Calculated properties

According to r²SCAN, Hg3 S3 Se2 Zn2 in Cm has a CBM effective mass of 0.06 m0. According to PBE+D3(BJ), Hf2S3Se in P3m1 (-1.5% biaxial strain in the (0001) plane) (remark: doubtful: the gap is so narrow that the bands may be inverted) has a CBM effective mass of 0.46 m0. According to r²SCAN, InAlO3 in R32 (+1% biaxial strain in the (0001) plane) has a CBM effective mass of 0.28 m0. According to GGA-PBE, ZnSnPAs in I212121 (-3% biaxial strain in the (001) plane, other dimensions held) has a CBM effective mass of 0.04 m0. According to AM05, Ag2 Al1 In1 Te4 in I-4 has a CBM effective mass of 0.08 m0. At the DFT-LDA level, Hf1 O5 W1 in I4mm (at the lattice parameters of TiWO5) shows a CBM effective mass of 0.39 m0. At the AM05 level, Cs2YAgF6 in Fm-3m (+1.5% biaxial strain in the (110) plane) shows a CBM effective mass of 0.57 m0. According to GGA-PBEsol, Cd4 S1 Se2 Te1 in Pmm2 has a CBM effective mass of 0.05 m0. At the AM05 level, Si5GeN8 in Cc shows a CBM effective mass of 0.53 m0. According to GGA-PBEsol, Mg3CdF8 in Cmmm (+4.5% uniaxial strain along [100]) has a CBM effective mass of 0.56 m0. According to DFT-LDA, Al1 Ga1 N2 in R3m ((0001) biaxial strain, ε∥ = +3%, ε⊥ = 0) has a CBM effective mass of 0.21 m0. According to GGA-PBEsol, Mo1 O6 W1 in P21 ((001)-plane biaxial strain: +1%) (remark: doubtful) has a CBM effective mass of 0.41 m0. At the GLLB-SC level, Ba4 In1 Nb1 O8 in C2/m (at 3 GPa) (remark: doubtful) shows a CBM effective mass of 2.05 m0. According to GGA-PBE, spinel CdAl2O4 in Fd-3m has a CBM effective mass of 0.29 m0. At the PBE+D3 level, cubic LaAlO3 (uniaxial strain ∥ [110]: +3%) shows a CBM effective mass of 0.54 m0. According to DFT-LDA, Nb1 O6 Pb2 Y1 in Fm-3m has a CBM effective mass of 0.27 m0. According to DFT-LDA, K1 Mg1 Sb1 in P4/nmm ((001)-plane biaxial strain: -1.5%) has a CBM effective mass of 0.28 m0. At the GGA-PBEsol level, HfGe2Si3N8 in Cm shows a CBM effective mass of 0.38 m0. According to DFT-LDA, Bi1 Ca2 H1 in P-6m2 (at 6 GPa) has a CBM effective mass of 1.02 m0. At the r²SCAN level, rhombohedral perovskite CsGeI3 shows a CBM effective mass of 0.24 m0. According to GGA-PBEsol, Cd1 Hg1 S6 Zr2 in R32 ((0001)-plane biaxial strain: +0.8%) has a CBM effective mass of 0.39 m0. According to GGA-PBEsol, Ge1 O8 Si3 in Pmmm ((001) biaxial strain, ε∥ = +2.4%, ε⊥ = 0) has a CBM effective mass of 0.37 m0. According to GGA-PBE, zinc-blende AlP ((001)-plane biaxial strain: -0.8%) has a CBM effective mass of 0.33 m0. At the DFT-LDA level, In5YN6 in P31m shows a CBM effective mass of 0.09 m0.